ZnGeF4 in P-1; r2SCAN+rVV10; elastic constant (C24): 5.9 GPa; elastic constant (C25): 3.8 GPa; elastic constant (C26): -9.3 GPa; elastic constant (C34): -3.1 GPa; elastic constant (C35): -5.7 GPa; elastic constant (C36): -4.9 GPa
La4SbAsS2 in P2/m; r2SCAN+rVV10; elastic constant (C11): 123 GPa; elastic constant (C12): 39.3 GPa; elastic constant (C13): 54.5 GPa; elastic constant (C22): 127 GPa; elastic constant (C23): 55.9 GPa; elastic constant (C33): 111 GPa